Computed values

crystal & symmetry & system & theory & remark & total magnetic moment per atom [Bohr magnetons per atom] & observed \\
\hline
GdGeNi & P6$_{3}$/mmc & - & SCAN+rVV10 & - & 2.4 & - \\
AlCoCuRu & P4mm & - & PBEsol+SOC & - & 0.4 & - \\
ZrTaNbMoS8 & Pm & 2 + 2 superlattice & r2SCAN+D3(BJ) & - & 0.0 & - \\
FeK$_{2}$O$_{6}$Ru & Fm$\bar{3}$m & 1/1 superlattice & PBEsol & doubtful & 0.2 & - \\
Cu$_{4}$LaMg$_{2}$Sm & P$\bar{3}$m1 & 2/2 superlattice & HISS & - & 0.8 & - \\
Ta4MoWFe2 & P4/mmm & 2 + 2 superlattice & LDA & doubtful: differences from other cells or methods may come from unequal k-meshes, smearings or other settings & 0.1 & - \\
Hf$_{8}$MoV & P2$_{1}$/m & 2/2 superlattice & PBEsol & - & 0.1 & - \\
Zr2Co & I4/mmm & - & revTPSS & - & 0.4 & - \\
CaFe2Ni3 & P6/mmm & - & PBEsol & - & 1.2 & - \\
FeMnP$_{4}$W$_{2}$ & P$\bar{6}$m2 & 2/2 superlattice & TASK & - & 0.5 & - \\
CaFeNi$_{3}$Ru & P6/mmm & 1/1 superlattice & TPSS & - & 0.8 & - \\
cesium manganese bromide & P6$_{3}$/mmc & - & LDA+U & not the ground state & 1.0 & - \\
F$_{6}$FeNa$_{2}$Zn & C2/m & 1/1 superlattice & B3PW91 & - & 0.4 & - \\
Co$_{4}$GaGe$_{2}$Li & P4/nmm & 2/2 superlattice & r2SCAN & - & 0.1 & - \\
Al$_{3}$Co$_{4}$Si & P4/mmm & - & LDA & - & 0.1 & - \\
AlCoNiRu & P4/nmm & 1/1 superlattice & TM & - & 0.5 & - \\
AlCoFe$_{2}$Sc$_{2}$ & C2/m & - & r2SCAN & - & 0.6 & - \\
GaGeSc$_{2}$Ti$_{2}$ & P4mm & 1/1 superlattice & WC & - & 0.0 & - \\
Co$_{2}$GaMo & I4/mmm & - & PBEsol & - & 0.1 & - \\
Fe$_{2}$SeSi & Cmcm & - & PBEsol & - & 0.5 & - \\
Sc2Ru3Co & R-3m & - & PBEsol & - & 0.1 & - \\
B$_{4}$Ir$_{3}$Pu$_{2}$Rh$_{3}$ & P6/mmm & 1/1 superlattice & HSE06 & doubtful: differences from other cells or methods may come from unequal k-meshes, smearings or other settings & 0.9 & - \\
MgMnMo2O8 & P-1 & 2 + 2 superlattice & SCAN+rVV10 & not the ground state & 0.4 & - \\
CoPd2InSb & P-6m2 & - & LDA & doubtful & 0.0 & - \\
Ni2Pd2Au & Pmmm & 1 + 1 superlattice & PBEsol & - & 0.4 & - \\
Ni3Cu & C2/m & - & TM & - & 0.4 & - \\
NiPtSc$_{3}$Ti & P4/mmm & 1/1 superlattice & r2SCAN+SOC & - & 0.0 & - \\
Fe$_{2}$Ni$_{3}$Pt & P4/mmm & - & r2SCAN & - & 1.3 & - \\
manganese disulfide & P6$_{3}$/mmc & - & r2SCAN+D3(BJ) & doubtful: it relaxed to a cell whose proportions differ from the given one's by over 8% & 1.0 & - \\
Co$_{2}$NiRu$_{3}$ & P3m1 & - & LDA & - & 0.6 & - \\
Au$_{2}$V & Immm & - & rMS-RPBEl & - & 0.7 & - \\
L10 CoNi & - & 1/1 superlattice & HSEsol & - & 1.3 & Co0.5Ni0.5 (alloy, fcc, Fm-3m): saturation moment per atom = 1.173 μB (298 K) \\